First-principles data

OSrY (space group P-1, #2) by r2SCAN meta-GGA -> density of states within about 0.4 eV of the Fermi level 0.677 states/eV per atom
Hf4C2SbTe (space group P-6m2), N substituting for C, 1 in 8 by r2SCAN meta-GGA -> density of states within about 0.4 eV of the Fermi level 0.302 states/eV per atom